* tetragonal ZrAgSn (I4mm), on the lattice of ZrAgAl: DFT (r2SCAN) in-plane ρλ product 10.55 10⁻¹⁶ Ω m², bulk resistivity × MFP, c direction 22.57 10⁻¹⁶ Ω m²
* rhombohedral BaSeSO₆ (R3), -0.8% biaxial strain in the (0001) plane: r2SCAN+D3(BJ) cell volume per atom 22 Å³/atom
* rhombohedral Ti₃Mg₂ (R3̄m), -1.6% biaxial strain in the (0001) plane: WC magnetic moment 0.4 Bohr magnetons per atom
* tetragonal TaIrRhIn (I4̄m2): MACE-MPA-0 (machine-learned potential) formation energy from the elements -0.4 eV atom⁻¹
* tetragonal La₄Sc (I4/m): PET-MAD-S 1.6 (machine-learned potential) (remark: doubtful: it relaxed to a cell whose proportions differ from the given one's by over 8%) frequency of the lowest Γ-point optical mode (negative values denote imaginary frequencies) 31.65 1/cm
* BeZnTe2 (P3m1): DFT (r2SCAN) volumetric mass density 5.343 g/cm^3, average nearest-neighbor distance 2.507 Å, length of lattice vector a 4.150 Å, c-axis length 6.866 Å, mean distance d_avg of the 4 nearest atoms from the Be site 2.502 Å
* rhombohedral V₃Co₄Zn (R3̄m): r2SCAN+rVV10 calculated band gap 0.0 eV
* PbTa2O6 (P4/mmm), +2.25% uniaxial strain along [001]: DFT (r2SCAN) (remark: doubtful: two programs disagree under PBEsol) frequency of the lowest Γ-point optical mode (negative values denote imaginary frequencies) -100.7 1/cm
* monoclinic La₂AgSn₃ (Cm): r2SCAN+SOC cell volume per atom 28 Å³/atom
* triclinic Au₂SbAsS₄ (P1), -2% biaxial strain in the (010) plane: DFT (PBEsol) energy relative to the unstrained structure 2.009 meV per atom, average in-plane normal stress (+ tensile, − compressive) -0.651 GPa
* orthorhombic CsAgO₂ (Pmmm): DFT-LDA formation energy from the elements -0.9 eV atom⁻¹
* orthorhombic Nb₂Ti₂CN₂ (Imm2): DFT (r2SCAN) density of electronic states g(E) within roughly 0.2 eV on either side of the Fermi level 0.454 states/eV per atom